Calculated properties

According to PBEsol+U, the (100) surface of GdCuGa3 (I4mm) (8.2 Å film) (remark: doubtful: it includes the strain energy of another functional's geometry) has a surface energy per unit area of 1.27 J/m².
According to PBEsol, the (001) facet of tetragonal HgP₂ (P4₃2₁2) (4.9-Å-thick slab) has a theoretical energy band gap of 1.20 eV.
According to PET-OMat-S (machine-learned potential), Al2B5N7 (R3m) has a formation energy of -1.01 eV per atom.
According to PBEsol, the (111) facet of Cu3Au-type PuPd₃ (7.0-Å-thick slab) has an average nearest-neighbor distance of 2.807 angstrom, a z_max − z_min of the slab's atomic positions of 4.765 angstrom and a minimum nearest-neighbour distance of 2.794 angstrom.
At the optB88-vdW level, the (11-20) surface of SrInAlGe2 (P3m1) (6.5 Å film) shows an electronic DOS in a window of about ±0.2 eV centered on the Fermi energy of 0.290 states/eV per atom.
At the PBEsol level, the point defect In_Hf in tetragonal Co₂HfSi₂ (I4/mmm) (dopant: In, 11.1%) shows an electronic DOS in a window of about ±0.4 eV centered on the Fermi energy of 0.566 states/eV per atom.
At the r2SCAN level, the point defect Hf_Nb (site 5 of 5) in monoclinic Nb₂AsP (C2) (on 1 of 16 sublattice sites) (remark: doubtful) shows a ΔE_sub of -0.19 eV.
At the WC level, trigonal RbLiPdF₆ (P312) (remark: doubtful) shows a m_e* of 5.69 m_e.
At the rev-vdW-DF2 level, rock-salt lanthanum monotelluride shows an electronic DOS in a window of about ±0.4 eV centered on the Fermi energy of 0.554 states/eV per atom, a G_Hill of 19.63 GPa, an isotropic Young's modulus in the Voigt–Reuss–Hill (VRH) scheme of 53.03 GPa, a stiffness matrix element C11 of 149.5 GPa, a stiffness matrix element C12 of 13.87 GPa and a stiffness matrix element C44 of 5.57 GPa.
At the r²SCAN+rVV10 level, the point defect Sb_Mo in hexagonal TiMo₂TaS₈ (P6̄m2) (on 1 of 6 sublattice sites) shows an electronic DOS in a window of about ±0.4 eV centered on the Fermi energy of 0.383 states/eV per atom.
According to HSE06, a (101) film of PtGaSi (about 10 Å thick (on the ordered crystal's own axes), with Sn for the outermost Ga) (remark: doubtful) has an electronic DOS in a window of about ±0.2 eV centered on the Fermi energy of 0.209 states/eV per atom.
According to HSE06, orthorhombic BaMg₂S₃ (Immm) has a lattice parameter a of 4.092 angstrom, a lattice parameter b of 5.204 angstrom, a c of 12.98 angstrom, a ρ of 3.390 g/cm3, an average nearest-neighbor distance of 2.617 angstrom and a mean bond length at the S site for 2-fold coordination of 2.489 angstrom.
According to r2SCAN, S substituting for N in Ba4N2FBr (R-3m) (1 in 8) (remark: doubtful) has a ΔE_sub of -2.35 eV.
At the PBEsol level, the (100) facet of tetragonal Pt₈In (I4/mmm) (12.6-Å-thick slab) shows an electron work function of 5.30 eV.
At the optB88-vdW level, the (112̄0) facet of hexagonal Ir₃Co (P6̄m2) (4.0-Å-thick slab) (remark: doubtful: it includes the strain energy of another functional's geometry) shows a surface energy per unit area of 3.40 J/m².
According to PET-OMat-S (machine-learned potential), orthorhombic Nb₄Co₂Ag (Cmmm) has a volume per atom of 15.8 A^3/atom.
At the HSE06 level, a two-dimensional structure of rhombohedral platinum(IV) selenide (PtSe₂) (R3̄m) (3L) shows an ionization potential of 5.34 eV.
According to r2SCAN, trigonal Ba₈CaSe₃Te₆ (P31m) has a m_e* of 0.40 m_e.
At the PET-OMAD-S (machine-learned potential) level, Au6Zn8Ga (R-3) shows a G_Hill of 27.69 GPa, an isotropic Young's modulus in the Voigt–Reuss–Hill (VRH) scheme of 76.56 GPa, a stiffness matrix element C11 of 143.4 GPa, a stiffness matrix element C12 of 89.66 GPa, a stiffness matrix element C13 of 83.06 GPa and a stiffness matrix element C33 of 182.7 GPa.
At the PBEsol level, a neutral Te vacancy (next to 3 Pd and 1 Ta) in a sheet of TaPdNiTe3 (36-atom cell) shows an electronic DOS in a window of about ±0.4 eV centered on the Fermi energy of 0.432 states/eV per atom.
According to PBEsol+SOC, monoclinic Co₂Ni₃Al₂ (C2/m) has a magnetic moment of 0.42 Bohr magnetons per atom.
According to PET-OMat-S (machine-learned potential), orthorhombic Ag₂SnTiS₄ (Pmn2₁) has a lowest q = 0 optical phonon frequency ν_opt (minus sign if imaginary) of 27.79 cm^-1.
At the optB88-vdW level, La4PtNiPd2 (Pmm2) (remark: doubtful: it includes the strain energy of another functional's geometry) shows an excess enthalpy over a mechanical mixture of Pmm2 La₄PtPd₃ and Pmm2 La₄PtNi₃ of 5.750 meV per atom.
At the r2SCAN level, the neutral point defect V_Si (site 8 of 9) in monoclinic Ge₅Si₉C₂ (Pm) (32-atom host supercell) shows a theoretical electronic gap between occupied and empty levels of 0.000 eV.
According to r2SCAN, a neutral Ta vacancy in Ta2NbRu (Fm-3m) (32-atom cell) has an average outward relaxation of the first-neighbor shell around the defect of -0.060 angstrom and a largest host-atom relaxation distance of 0.203 angstrom.
According to LDA, the (010) facet of orthorhombic Bi₂S₂Se (Immm) (11.1-Å-thick slab) has an electron affinity of 4.58 eV.
At the MACE-MPA-0 (machine-learned potential) level, Co7Ni2Cu (P3m1) shows a G_Hill of 87.36 GPa, an isotropic Young's modulus in the Voigt–Reuss–Hill (VRH) scheme of 227.6 GPa, a stiffness matrix element C11 of 328.2 GPa, a stiffness matrix element C12 of 151.5 GPa, a stiffness matrix element C13 of 102.7 GPa and a stiffness matrix element C33 of 360.9 GPa.
According to HISS, monoclinic LaYRh₂Ge₄ (C2/m) has an electronic DOS in a window of about ±0.4 eV centered on the Fermi energy of 0.271 states/eV per atom.
At the PBEsol level, CoNiCu3 (Cm) shows a magnetic moment of 0.32 Bohr magnetons per atom.
At the PBEsol level, CrZn3Ir5 (Imm2) shows a volume per atom of 13.5 A^3/atom.
At the MACE-MPA-0 (machine-learned potential) level, the (101) facet of tetragonal BaLa₂O₂ (I4/mmm) (12.2-Å-thick slab) shows a surface energy per unit area of 0.43 J/m².
According to HLE17, FrAg3S2 (P-3m1) has a threshold energy for strong absorption (10 per micrometer) of 4.105 eV, a spectral reflectance at 589 nm of 11.33 %, a refractive index n (λ = 589 nm) of 2.015, an extinction coefficient at 589 nm of 0.000, a refractive index n (λ = 193 nm) of 1.137 and an extinction coefficient at 193 nm of 0.976.